With rev-vdW-DF2//r²SCAN+rVV10, we obtain for initially bare GaN(10-10), after replacing 6.1 N per nm² by 3 F each (0.99 nm² supercell) (remark: a rebuilt layer, which a real surface needn't reach) a shift of the vacuum level from the unmodified surface (against the potential deep in the slab) of 2.61 eV.
With transition-state theory on PBEsol, we obtain for a single Al adatom at an A step (with a square microfacet) of Hf(0001) (remark: the same calculation in r2SCAN+rVV10 missed its lab check on barriers; the prefactor is assumed, and may be tenfold off) a rate per path of descending the step by exchange (25 °C) of 5.7e+06 s⁻¹, a rate per path of descending the step by exchange (100 °C) of 9.2e+07 s⁻¹, a rate per path of descending the step by exchange (250 °C) of 2.2e+09 s⁻¹ and a rate per path of descending the step by exchange (400 °C) of 1.3e+10 s⁻¹.
Calculations on the transition state of the gas-phase protolysis Pt(CH3)2(NH2)Cp + NH3 → Pt(CH3)(NH2)2Cp + CH4 (singlet path) with ωB97X-D3(BJ) yield a Pt-C distance (breaking bond) of 2.33 Å, a Pt-C Mayer bond order (breaking bond) of 0.44, a H-N distance (breaking bond) of 1.41 Å, a H-N Mayer bond order (breaking bond) of 0.30, a Pt-N distance (forming bond) of 2.08 Å and a Pt-N Mayer bond order (forming bond) of 0.65.
Calculations on an In atom (in C2H6In; bonded to 2 C, and to 3 W of the surface) of the adsorbed product of the step InMe3 → InMe2* + Me* on W(110) slab with a p(2×1) array of O adatoms in threefold-coordinated hollows (½ monolayer) (surface coverage 0.88 nm⁻²) with RPBE ΔSCF on r²SCAN+rVV10 geometries (remark: not checked against measurements; the product may have lower forms) yield a core-level In 3d5/2 binding-energy shift (relative to In bonded to 3 C in gaseous InMe3, after adding the adsorbate-free surface's work function) of -1.48 eV.
With r²SCAN + T-matrix, we obtain for Y at the Ga position (YGa) in zinc blende gallium phosphide (charge state q = 0) (remark: not checked against measurements) a lowest resonant phonon-scattering frequency (sharp or broad, from the scattering phase shifts) of 1.9 THz.
With LAK ΔSCF on r²SCAN geometries, we obtain for an O atom (neighbours Ga at 1.93 Å (which has 4 O), Ga at 1.95 Å (3 O), Zn at 2.01 Å (4 O), In at 2.55 Å (6 O); 3.16 Å from the defect) at interstitial H (charge -1; as H on metal; nearest metals Ga at 1.6 Å, Ga at 1.9 Å, Zn at 3.1 Å, In at 3.1 Å and Ga at 3.4 Å) in a-In–Ga–Zn–O with cation ratio In:Ga:Zn = 2:1:2 (remark: not checked against measurements; a learned potential made the glass; usually not the lowest form at this charge; includes a lasting rearrangement of the glass; without the cell's charged background, about 0.2 eV higher per unit of positive charge) a core-level O 1s binding-energy shift (relative to its element's mean in the defect-free film) of 0.89 eV.
With DD-PBE0 on HSE06 geometries, we obtain for a defect pair of Cl at the C position and N at the C position (ClC–NC) in 4H-silicon carbide (space group P63mc, hexagonal) (4H polytype, charge -1, spin 1/2, on the hexagonal site of C and the hexagonal site of C, about C1 symmetry, nucleus: Si with 4 C at 1.88 to 1.89 Å, 2.68 Å from the atom with the most spin) a net spin on the atom (in its Voronoi cell) of 0.060 electrons.
Calculations on a freestanding [10-10]-oriented nanowire, 0.82 nm in diameter, of niobium disilicide (space group P6222, hexagonal) (30 atoms per unit cell, composition Nb10Si20) with PBEsol on rescaled r²SCAN geometries (remark: its moments gain little, and may vanish with more k-points) yield a largest atomic magnetic moment of 0.10 μB, a lowest atomic magnetic moment (negative if opposed to the largest) of 0.00 μB and a net sum of the atomic magnetic moments (per 30-atom cell) of 0.74 μB.
With PBEsol ΔSCF on r²SCAN+rVV10 geometries, we obtain for a C atom (bonded to 3 H and C; one of 2 alike) of intact adsorbed HNEt2 on hydroxyl-covered monoclinic HfO2(-111) with OH densities of 2.3 nm⁻² (terminal) and 2.3 nm⁻² (bridging) (surface coverage 0.76 nm⁻²) (remark: its lab check passed, but had no case like this) a core-level C 1s binding energy (from the vacuum level of the adsorbate-free surface, calibrated to one measured line) of 289.65 eV.
Calculations on the F-decorated V_O near the interface of SiO2 on Si0.5Ge0.5(001) strained to match Si (0.3 Å deep in Si0.5Ge0.5, measured from interface 1) with HISS (remark: one site in one model; not checked against measurements) yield a binding energy (positive if bound) relative to a free F atom (charge 0 before and after) of 4.37 eV, a binding energy (positive if bound) relative to a free F atom (Fermi level at the VBM of Si0.5Ge0.5) of 5.05 eV, a binding energy (positive if bound) relative to a free F atom (Fermi level at mid-gap of Si0.5Ge0.5) of 4.56 eV and a binding energy (positive if bound) relative to a free F atom (Fermi level at the CBM of Si0.5Ge0.5) of 4.61 eV.
Calculations on the band of the bend of OH bonded to Si (mixed with the Si-O stretch of OH bonded to Si; the 2nd highest in wavenumber of 3 such; one mode per cell) at the reacting site before the step O-H* + O-Hf(OH)3* → (O)2Hf(OH)2* + H2O (earlier: HfCl4 binds at O-H and loses Cl as HCl, then H2O replaces the grafted group's Cl with OH, releasing HCl (three times)) on a-SiO2 with 4.1 surface OH sites per nm² (1.5 nm² surface cell) with r²SCAN+rVV10 (remark: such values missed their lab check in r2SCAN+rVV10; one small patch, and a learned potential made the glass) yield a harmonic wavenumber of 1032 cm-1.
With HSE06, we obtain for an O vacancy near the interface of HfO2/SiO2 on Si(001) (2.3 Å into the amorphous SiO2 from interface 3, the second interface of SiO2 with HfO2, at a site bonded to 2 Si) (remark: one site in one model; one charge is only metastable; not converged with the cell's size; this method missed its lab check; includes rebonding) a mass-weighted displacement ΔQ between the charge states (+1/0) of 23.9 amu^½ Å.
Calculations on gaseous nPrSH (name: 1-propanethiol) with binary-encounter-Bethe (BEB) theory on G0W0 levels//ωB97X-D3(BJ) (remark: not checked against measurements) yield a total electron-impact ionization cross section at 70 eV of 13.2 Å², a total electron-impact ionization cross section at 100 eV of 12.6 Å², a total electron-impact ionization cross section at 200 eV of 9.70 Å², a total electron-impact ionization cross section at 500 eV of 5.56 Å² and a total electron-impact ionization cross section at 1000 eV of 3.33 Å².
With r2SCAN, we obtain for a single interstitial Ta atom in a-TiN (relaxed from the largest voids, site-averaged) (remark: this method missed its lab check; a learned potential made the glass; a lower path may be missing; an estimate, as the glass settled further at some sites; single hops understate the barrier to diffusion) a solution energy at the easiest hop's saddle (against bulk Ta) of 2.20 eV.
With optB88-vdW//rev-vdW-DF2, we obtain for the reaction Rh(C2H4)2(acac)* → Rh(CH3C(O)CHC(CH2)O)(C2H4)2* + H* on Rh(211) precovered with 4.5 Si per nm² (1.78 nm² cell, acac: acetylacetonate) (remark: the same calculation in rev-vdW-DF2 missed its lab check on clean surfaces' barriers) an activation barrier from the adsorbed reactant of 0.72 eV and an energy of the transition state relative to the gas-phase reactant of -2.18 eV.
With DD-PBE0 on HSE06 geometries, we obtain for C on O's site next to Y on Hf's site in HfZrO4 (space group Pc) (polar orthorhombic phase, Hf and Zr in alternate (001) planes, charge 0, spin 1/2, on the O site with 2 Hf and 2 Zr at a mean 2.19 Å, about C1 symmetry) (remark: this charge is never the stable one) a net spin on all the C atoms of 0.65 electrons, a net spin on all the Hf atoms of 0.07 electrons, a net spin on all the O atoms of 0.24 electrons, a net spin on all the Y atoms of 0.03 electrons and a net spin on all the Zr atoms of 0.02 electrons.
Calculations on solid Sr(C11H14F6NO3)2 (C11H14F6NO3 has SMILES CCOCCOCCN=C(C=C([O-])C(F)(F)F)C(F)(F)F) (molecular crystal, space group P21, Z = 4 per primitive cell, hypothetical packing taken from the Ba analogue) with rev-vdW-DF2 yield a density of 1.725 g/cm³ and a lattice constant along the unique axis of 14.305 Å.
Calculations on the gas-phase protolysis SnCl4 + (CH3)2NNH2 → Sn(CH3N(CH3)NH)Cl3 + HCl with transition-state theory with Eckart tunneling on ωB97M-V//ωB97X-D3(BJ) (remark: this method missed its lab check on rates) yield a log10 of the reaction probability per collision (100 °C, high-pressure limit) of -12.4, a log10 of the reaction probability per collision (200 °C, high-pressure limit) of -10.9, a log10 of the reaction probability per collision (300 °C, high-pressure limit) of -10.0 and a log10 of the reaction probability per collision (400 °C, high-pressure limit) of -9.3.
With LAK on r²SCAN geometries, we obtain for an O atom (neighbours In at 2.10 Å (which has 6 O), In at 2.11 Å (5 O), In at 2.14 Å (6 O); 2.56 Å from the defect) at an O vacancy holding two H (charge 0; as two H on metals; the missing O was bonded to 3 In; nearest metals In at 2.0 Å, In at 2.3 Å, In at 2.5 Å, Zn at 2.9 Å and In at 3.4 Å) in amorphous In-Zn mixed oxide with a molar In-to-Zn ratio of 5:1 (remark: such values missed their lab check; a learned potential made the glass) a quadrupole coupling C_Q of ¹⁷O of 3.97 MHz and a field-gradient asymmetry η of 0.56.
Calculations on a slab model of the tetragonal ZrO2 (101) surface (P42/nmc, free-standing, 6 cation layers) (orientation indexed to a 3.6 × 3.6 × 5.2 Å cell, clean slab, 1 substitutional Ce at Zr sites in each 45 Å² lateral cell, dopants in cation layer 1 from the surface) with one-shot HSE06 on r²SCAN+rVV10 orbitals and geometries (remark: not checked against measurements; the k-mesh can miss a band edge) yield an ionisation energy (face near the dopants) of 7.53 eV, an ionisation energy (far face) of 7.88 eV, an electron affinity (face near the dopants) of 2.88 eV, an electron affinity (far face) of 3.23 eV and a theoretical band gap (counting any surface states) of 4.66 eV.
Calculations on Be on Ga's site next to a vacancy of O in β-Ga2O3 (space group C2/m) (in its lowest form at each charge) with DD-r²SCAN (remark: not checked against measurements) yield a relaxation volume (charge +1, Fermi level at the valence band top) of -4.7 Å³, a relaxation volume (charge +1, Fermi level at the conduction band bottom) of 2.5 Å³, a slope of the formation energy with tensile biaxial strain in the (001) plane (charge +1, Fermi level at the valence band top) of 178 meV/% and a slope of the formation energy with tensile strain under uniaxial stress along [100] (charge +1, Fermi level at the valence band top) of 79 meV/%.
With r²SCAN with a full core hole, we obtain for an O atom (neighbours Ga at 1.83 Å (which has 4 O), Zn at 1.91 Å (4 O), Zn at 1.94 Å (3 O); 3.03 Å from the defect) at an O vacancy (charge 0; the missing O was bonded to 1 Ga and 2 Zn; nearest metals Ga at 1.5 Å, Zn at 1.6 Å, Zn at 1.8 Å, Zn at 2.9 Å and Zn at 3.8 Å) in amorphous Ga-Zn mixed oxide with a molar Ga-to-Zn ratio of 1:1 (1 eV broadening, energies calibrated against the measured ZnO peak) (remark: not checked against measurements; a learned potential made the glass) a peak cross-section of the O K-edge absorption (the only peak) of 0.97 Mb.
With dielectric-dependent r²SCAN hybrid on r²SCAN geometries, we obtain for Re on Si's site at the perfect screw dislocation in Si (space group Fd-3m) (Burgers vector 1/2⟨110⟩, line along ⟨110⟩, core structure: glide set, reconstructed with a double period, one defect per 15.4 Å of line) (remark: the same calculation in r2SCAN missed its lab check) a binding energy to the dislocation (positive if they attract, charge -1) of 0.91 eV.
Calculations on an O atom (bonded to 2 Si at 1.63 to 1.65 Å with an angle of 124°; 3.1 Å from the defect's centre; 0.3 Å into the amorphous SiO2 from the interface) at interstitial H (charge -1; 1.2 Å into the amorphous SiO2 from the interface) in a stack of SiO2-covered 4H-SiC(1-100) with PBEsol ΔSCF on HSE06 geometries (remark: atoms' shifts narrowly missed their lab check; one small model of the interface; its carriers may lie in a trap of the stack's own; atoms move off their sites; the H stays a proton, with its electrons on the stack's own atoms) yield a core-level O 1s binding-energy shift (relative to the same atom without the defect) of -0.33 eV, an initial-state part of the O 1s shift (relative to the same atom without the defect) of -0.32 eV and a final-state (screening) part of the O 1s shift (relative to the same atom without the defect) of -0.01 eV.
With TASK, we obtain for an N vacancy near the interface of pseudomorphic Al0.25Ga0.75N on GaN(0001) (1.6 Å into the Al0.25Ga0.75N from interface 2, the N face, (000-1), of GaN against Al0.25Ga0.75N) (remark: one site in one model; one charge is only metastable; the same calculation in HSE06 missed its lab check) a transition level above valence band of GaN (+3/+1) of -0.09 eV and a transition level above valence band of GaN (+2/+1) of -0.18 eV.
Calculations on a single gallium atom substituted into the ruthenium lattice 2.3 Å beneath the (10-11) face with BEEF-vdW on rescaled rev-vdW-DF2 geometries (remark: the same calculation in rev-vdW-DF2 missed its lab check on pure metals) yield a substitution energy (Ga taken from gaseous GaH3 minus 3/2 H2, Ru returned to solid Ru) of -1.29 eV and a segregation energy (from the like site 4.4 Å deep, negative if this site is favored) of 0.15 eV.
With LDA, we obtain for Li-Ta co-doped wurtzite GaN with 8.33% Li and 8.33% Ta on the cation sites (zero stress, one Ga40Li4Ta4N48 SQS supercell, coherent switching path through the planar layered-hexagonal structure) (remark: the same calculation in r2SCAN+rVV10 missed its lab check; real films switch at far lower fields) an intrinsic coercive field from the path's steepest slope (forward) of 25.7 MV/cm and an intrinsic coercive field from the path's steepest slope (backward) of 25.3 MV/cm.
Calculations on an ordered monolayer of the phosphonic acid C11H26NO3P (R-PO(OH)2 → RPO3H* + ½ H2, R = 11-aminoundecyl) on clean Ni(111) (3.21 molecules/nm², 1 per cell) with optB88-vdW on rev-vdW-DF2 geometries (remark: not checked against measurements; noisy by about 0.05 eV) yield a work function of the uncoated surface of 5.39 eV.
With HSE06, we obtain for a defect pair of B at the Si position and P at the Si position (BSi–PSi) in disilicon dinitride oxide (space group Cmc21, orthorhombic) (most stable geometry for each charge state) (remark: the supercell may bias an open shell's anisotropy; not checked against measurements) a change in formation energy at a hydrostatic volume change of -1.5% (charge +1, Fermi level at the valence band top) of -225 meV, a change in formation energy at a hydrostatic volume change of +1.5% (charge +1, Fermi level at the valence band top) of 226 meV, a change in formation energy at -2% biaxial strain in the (001) plane (charge +1, Fermi level at the valence band top) of -555 meV, a change in formation energy at -1% strain under uniaxial stress along [100] (charge +1, Fermi level at the valence band top) of -125 meV and a change in formation energy at +1% strain under uniaxial stress along [100] (charge +1, Fermi level at the valence band top) of 125 meV.
Calculations on the 13 O atoms (those within 4 Å of the defect) at an O vacancy (charge 0; the missing O was bonded to 3 In and 1 Zn; nearest metals Zn at 1.9 Å, In at 1.9 Å, In at 2.1 Å, In at 2.3 Å and Ga at 3.3 Å) in a-In–Ga–Zn–O with cation ratio In:Ga:Zn = 2:1:3 with r2SCAN (remark: not checked against measurements; a learned potential made the glass) yield a mean initial-state O 1s binding-energy shift (relative to the same atoms without the defect) of 0.05 eV.
With G0W0@ωB97X-D3(BJ)//ωB97X-D3(BJ), we obtain for gaseous CoCp(CO)(OH2) (name: aqua(carbonyl)(cyclopentadienyl)cobalt) (remark: not checked against measurements; a ground state's spin is unsure) a binding energy of occupied level 13 (counted from the highest, with levels of like energy grouped) of 13.0 eV, a binding energy of occupied level 14 (counted from the highest, with levels of like energy grouped) of 13.3 eV, a binding energy of occupied level 15 (counted from the highest, with levels of like energy grouped) of 13.3 eV, a binding energy of occupied level 16 (counted from the highest, with levels of like energy grouped) of 13.5 eV, a binding energy of occupied level 17 (counted from the highest, with levels of like energy grouped) of 13.8 eV and a binding energy of occupied level 18 (counted from the highest, with levels of like energy grouped) of 15.1 eV.
With optB88-vdW//rev-vdW-DF2, we obtain for the reaction 1/2 [Cu(iPr-amd)]2(g) + 2 [AlH(CH3)2]2(g) → CuAl(s) + Al(iPr-amd)(CH3)2(g) + 2 Al(CH3)3(g) + 2 H2(g) (iPr-amd: N,N'-diisopropylacetamidinate) (remark: this method missed its lab check, putting depositions too far uphill) an electronic reaction energy of -0.98 eV, a reaction free energy with each gas at 1 bar (200 °C) of -2.80 eV, a reaction free energy with each gas at 1 bar (300 °C) of -3.15 eV and a reaction free energy with each gas at 1 bar (400 °C) of -3.50 eV.